Q: What does AM05 give for a Mn dopant on a Zr site (Mn_{Zr}) (next to 2 Nb and 6 Rh) in Zr6NbRh5 (C2/m) (substitution level 1/12) (remark: doubtful: it includes the strain energy of another functional's geometry)?
A: The ΔE_sub is 1.40 eV.

Task: estimate the PBEsol result for a (001)-oriented surface of YS2 (P21/c) (11.6 Å slab).
Answer: nearest-neighbor distance averaged over all atoms 2.469 Å, slab thickness between the outermost nuclei 10.09 Å and closest atom–atom distance 2.153 Å